Simulation summary

Crystal  Symmetry  Method  Remark  ΔE (vs. C2/m phase) [meV/atom]
ordered Hf0.5Zr0.5O2  I41/a  r2SCAN meta-GGA  doubtful: it includes the strain energy of another functional's geometry  -28.35